First-principles data

We ran SevenNet-0 (machine-learned potential) on AgCuCdSiSe$_{4}$ [I$\bar{4}$, no. 82] (+2.4% uniaxial strain along [110]) and found that its lowest optical phonon at the zone centre (negative if imaginary) is 35.37 cm⁻¹.

When TiSn$_{2}$S$_{5}$Se [P3m1, no. 156] is calculated with rVV10, the volume is 22.9 Å³ per atom.

When BaMgAlSn2 [I-4m2] (+1.5% shear strain between [001] and [100]) is calculated with TPSS, the density of states within about 0.2 eV of the Fermi level is 0.397 states/eV per atom.

We ran HSE06 on RuN2 [Pnnm] (remark: without LO-TO splitting) and found that its highest zone-center phonon frequency is 1077 cm⁻¹.

When Ta$_{2}$Mo$_{3}$W [Cmmm, no. 65] is calculated with r2SCAN-L, the volume is 16.5 Å³ per atom.

When In4AlSb5 [Imm2] is calculated with r2SCAN, the calculated band gap is 0.38 eV.

When LiGaSSe [I2$_{1}$2$_{1}$2$_{1}$, no. 24] is calculated with r2SCAN+SOC, the hole mass (harmonic mean over directions) is 0.559 m_e.

When Sc6Bi2SbS3 [C2/m] (+0.8% uniaxial strain along [010]) is calculated with r2SCAN+D3(BJ)-ATM+SOC, the density of states within about 0.4 eV of the Fermi level is 0.483 states/eV per atom, the energy relative to the unstrained cell is 0.482 meV/atom and the uniaxial stress, positive in tension is 0.859 GPa.